DFT results

compound & symmetry & case & functional & remark & result \\
\hline
Cu2ZrTe3 & C2/m & (001) surface, 21.4 Å film & r2SCAN meta-GGA & - & ionization potential 4.26 eV \\
CoMn₃Mo₂ & R3̄m & - & HSE06 hybrid DFT & - & calculated band gap 0.00 eV \\
GaNi₂Y₂ & Immm & Ni-site Fe (Fe(Ni)), 1-in-12 replacement & r2SCAN meta-GGA & - & density of states within about 0.4 eV of the Fermi level 0.705 states/eV per atom; spin polarisation near the Fermi level -4.34 %; largest spin moment on one atom 2.652 μB \\
AuCuAg2 & P4/mmm & - & r2SCAN+SOC & doubtful: it includes the strain energy of another functional's geometry & energy of mixing from AuCu3 and AuAg3 in the Pm-3m structure 65.44 meV/atom \\
NbHf₂Se₂Te₄ & P3m1 & - & rVV10 & - & density of states within about 0.4 eV of the Fermi level 0.389 states/eV per atom \\
Zr2TiMoC4 & R3m & - & HSE06 hybrid DFT & - & density of states within about 0.4 eV of the Fermi level 0.189 states/eV per atom \\
FeCo6Ga3 & P21/m & (010) surface, 4.0 Å film & HSE06 hybrid DFT & - & density of states within about 0.2 eV of the Fermi level 0.214 states/eV per atom; spin polarisation near the Fermi level 32.60 %; largest spin moment on one atom 3.360 μB \\
ordered Fe₃Ge₀.₅Si₀.₅ & P4/mmm & neutral missing Si atom (V(Si)), pure-element reservoirs, 32-atom supercell & r2SCAN meta-GGA & - & formation energy 2.75 eV \\
Co₄TiGe₆ & I4̄2m & (100) slab, d_slab = 9.1 Å & DFT (PBEsol) & - & work function 4.58 eV \\
Ga₅Rh₆Sc & Cmmm & (010) slab, d_slab = 6.4 Å & r2SCAN+SOC & - & density of states within about 0.2 eV of the Fermi level 0.510 states/eV per atom \\
ordered In₀.₈₇₅Al₀.₁₂₅As₀.₆₂₅Sb₀.₃₇₅ & Pm & Sb-site P (P(Sb)) (site 1 of 3), 1-in-6 replacement & HSE06 hybrid DFT & - & substitution energy -0.07 eV \\
NbTi₃N₄ & Pm3̄m & Ti-site Fe (Fe(Ti)), 1-in-12 replacement & HISS & - & spin polarisation near the Fermi level -16.54 %; largest spin moment on one atom 3.532 μB \\